## clean Si(001)-2×1, gain peak (mostly the Si-H stretch of SiH bonded to three Si) in the infrared difference spectrum (after less before, reacting groups only, field normal to the surface, 20 cm-1 line width) of the step SiH3Cl(g) → SiH2Cl* + H* (at the two atoms of one dimer (bare Si and bare Si)), 2.4 nm² cell
r²SCAN+rVV10 results
remark: not checked against measurements; this method's intensities are noisy on Si and Ge, and weak ones by twofold or more; the product may have lower forms
infrared intensity gained (per cell, as that of one line of the same height): 6.7 km/mol

## amorphous SiO$_2$ slab bearing 4.1 OH per square nanometer of surface, gain peak (mostly the antisymmetric deformation of CH3 bonded to N) in the infrared difference spectrum (after less before, reacting groups only, field normal to the surface, 20 cm-1 line width) of the step O-H* + O-Hf(NEtMe)3* → (O)2Hf(NEtMe)2* + HNEtMe (earlier: Hf(NEtMe)4 binds at O-H and loses NEtMe as HNEtMe), 1.5 nm² surface cell
r²SCAN+rVV10 results
remark: not checked against measurements; one small patch, and a learned potential made the glass; the product may have lower forms
infrared intensity gained (per cell, as that of one line of the same height): 5.9 km/mol